{"formula": "α-gallium nitride", "case": "defect pair of Be at the Ga position and a F interstitial defect, charge -1, spin 1/2, about Cs symmetry, nucleus: F with 1 Be at 1.54 Å, part of the defect, 2.05 Å from the atom with the most spin", "xc": "DD-PBE0 on HSE06 geometries", "isotropic ¹⁹F hyperfine coupling constant [MHz]": 509, "axial component b of the fluorine-19 hyperfine interaction (A∥ = a_iso + 2b) [MHz]": 213, "site spin magnetisation (Voronoi-cell integration) [electrons]": 0.106}
{"formula": "4H-SiC", "sg": "P63mc", "case": "Mg on Si's site next to interstitial F, 4H polytype, charge 0, spin 1/2, on the quasi-cubic site of Si, about Cs symmetry, nucleus: F with 1 C at 1.44 Å and 1 Mg at 1.79 Å, part of the defect, 2.38 Å from the atom with the most spin", "xc": "DD-PBE0 on HSE06 geometries", "isotropic ¹⁹F hyperfine coupling constant [MHz]": 172, "axial component b of the fluorine-19 hyperfine interaction (A∥ = a_iso + 2b) [MHz]": 28.1, "site spin magnetisation (Voronoi-cell integration) [electrons]": 0.022}
{"formula": "bixbyite indium oxide", "sg": "Ia-3, No. 206", "case": "defect pair of Hf at the In position and a F interstitial defect, charge +1, spin 1/2, on the In site with 6 O at a mean 2.19 Å, about C1 symmetry, nucleus: F with 1 Hf at 2.07 Å, 1 In at 2.17 Å and 1 O at 2.23 Å, part of the defect, 2.23 Å from the atom with the most spin", "xc": "HSE06", "remark": "a lower, rearranged state exists; in a test radical the isotropic part was over 25% off the all-electron value", "isotropic ¹⁹F hyperfine coupling constant [MHz]": 152, "axial component b of the fluorine-19 hyperfine interaction (A∥ = a_iso + 2b) [MHz]": 144}
{"formula": "rutile GeO2", "sg": "P42/mnm", "case": "F on O's site next to a vacancy of O, charge 0, spin 1/2, about C2v symmetry, nucleus: F with 1 Ge at 1.82 Å, part of the defect, 2.18 Å from the atom with the most spin", "xc": "r²SCAN on HSE06 geometries", "remark": "in a test radical the isotropic part was over 25% off the all-electron value", "isotropic ¹⁹F hyperfine coupling constant [MHz]": 1.72, "axial component b of the fluorine-19 hyperfine interaction (A∥ = a_iso + 2b) [MHz]": 56.0}
{"formula": "HfZrO4", "sg": "Pc", "case": "F on O's site next to Y on Zr's site, polar orthorhombic phase, Hf and Zr in alternate (001) planes, charge +1, spin 1/2, on the O site with 1 Hf and 2 Zr at a mean 2.11 Å, about C1 symmetry, nucleus: F with 1 Hf at 2.17 Å, 1 Y at 2.20 Å, 1 Zr at 2.27 Å and 1 O at 2.41 Å, part of the defect, 3.18 Å from the atom with the most spin", "xc": "r²SCAN on HSE06 geometries", "remark": "a lower, rearranged state exists; in a test radical the isotropic part was over 25% off the all-electron value", "isotropic ¹⁹F hyperfine coupling constant [MHz]": -0.20, "axial component b of the fluorine-19 hyperfine interaction (A∥ = a_iso + 2b) [MHz]": 1.30}
{"formula": "B1 magnesium oxide", "case": "defect pair of F at the O position and Ga at the Mg position, charge +1, spin 1/2, about C4v symmetry, nucleus: F with 5 Mg at 1.95 to 2.21 Å, part of the defect, 2.55 Å from the atom with the most spin", "xc": "DD-PBE0 on HSE06 geometries", "remark": "this charge is never the stable one", "isotropic ¹⁹F hyperfine coupling constant [MHz]": 1054, "axial component b of the fluorine-19 hyperfine interaction (A∥ = a_iso + 2b) [MHz]": 79.3, "site spin magnetisation (Voronoi-cell integration) [electrons]": 0.095}
{"formula": "HfO2", "sg": "Pca21", "case": "F on O's site next to Si on Hf's site, charge 0, spin 1/2, on the O site with 3 Hf at a mean 2.10 Å, about C1 symmetry, nucleus: F with 2 Hf at 2.07 to 2.17 Å, part of the defect, 2.63 Å from the atom with the most spin", "xc": "HSE06", "remark": "this charge is never the stable one; the electron may be partly the host's own; in a test radical the isotropic part was over 25% off the all-electron value", "isotropic ¹⁹F hyperfine coupling constant [MHz]": 241, "axial component b of the fluorine-19 hyperfine interaction (A∥ = a_iso + 2b) [MHz]": 29.2}